DFT results

HSE06 on r2SCAN geometries run on amorphous In-Ga-Zn oxide (In:Ga:Zn = 2:3:1), Ga atom (bonded to 4 O; 3.16 Å from the defect) at interstitial H (charge +1; as a hydroxyl; nearest metals Ga at 2.5 Å, In at 2.6 Å, Ga at 2.7 Å, In at 2.9 Å and Ga at 2.9 Å) (remark: such values missed their lab check; a learned potential made the glass) finished: quadrupole coupling C_Q of ⁷¹Ga = 20.7 MHz